DFT results

r2SCAN+rVV10//rev-vdW-DF2 gives Rh(C2H5)F5* dissociation to Rh(C2H4)F5* + H* at the (111) surface of rhodium (remark: the same calculation in rev-vdW-DF2 missed its lab check; the energy of spin polarization is rev-vdW-DF2's; the slab's lower magnetic state isn't used; further bonds break past the saddle) a reaction barrier measured from the adsorbed reactant of 0.86 eV.

r2SCAN+rVV10//rev-vdW-DF2 gives the surface reaction SiH3OCH(CH2N(CH3)2)(CH3)(ads) → SiH2OCH(CH2N(CH3)2)(CH3)(ads) + H(ads) on NiSi2(111) with Si termination (remark: the same calculation in rev-vdW-DF2 missed its lab check; it probably has a faster way to split) a reaction barrier measured from the adsorbed reactant of 0.74 eV and a saddle-point energy with respect to the gaseous reactant of -0.25 eV.

r2SCAN+rVV10//rev-vdW-DF2 gives the reaction CH2C(C)CHC* → CH2CCHC* + C* on Ru(0001) (remark: the same calculation in rev-vdW-DF2 missed its lab check) a reaction barrier measured from the adsorbed reactant of 1.55 eV.

r2SCAN+rVV10//rev-vdW-DF2 predicts that MoF6* dissociation to MoF5* + F* on CH3/Mo(110) with 5.3 CH3 species/nm² (cell cross-section 1.12 nm^2) (remark: the same calculation in rev-vdW-DF2 missed its lab check on clean surfaces' barriers; the barrier may be too high, as the path starts above the reactants' lowest state) has a reaction barrier measured from the adsorbed reactant of 0.31 eV and a saddle-point energy with respect to the gaseous reactant of -2.88 eV.

optB88-vdW//rev-vdW-DF2 predicts that ligand dissociation Cu(CH3CH(CH2)CH3)* → Cu* + CH3CH(CH2)CH3* on the Al-terminated (001) face of θ-CuAl2 (remark: the same calculation in rev-vdW-DF2 missed its lab check) has a reaction barrier measured from the adsorbed reactant of 0.38 eV.

rev-vdW-DF2 gives the elementary reaction chain-C6* → CCCC* + C2* on NiAl(110) (Al/Ni termination) (chain-C6: a chain of bare carbon atoms) (remark: this method missed its lab check) a reaction barrier measured from the adsorbed reactant of 1.16 eV.

r2SCAN+rVV10//rev-vdW-DF2 predicts that the reaction Ta(N(CH3)2)2* → Ta(CH3NCH2)(N(CH3)2)* + H* on Al-terminated Al3Ta(110) (remark: the same calculation in rev-vdW-DF2 missed its lab check; the barrier may be too low, as DFT didn't follow the whole path) has a reaction barrier measured from the adsorbed reactant of 0.25 eV.

rev-vdW-DF2 gives the decomposition of SiHF2* into SiHF* and F* over Ni/Si-terminated NiSi(010) (lattice constants ordered b < a < c) (remark: this method missed its lab check) a reaction barrier measured from the adsorbed reactant of 0.17 eV.